DFT results

At the r²SCAN+rVV10 level, NbCo2Te3 (P2_1/m) shows a unit cell dimension a of 7.565 Å, a cell parameter along the b axis of 3.749 Å and a lattice parameter c of 10.28 Å.
At the HSE level, a Hf2InN(11-20) slab (R3m) (film thickness 4.8 Å) (remark: doubtful: it includes the strain energy of another functional's geometry) shows a surface energy of 1.79 J/m^2.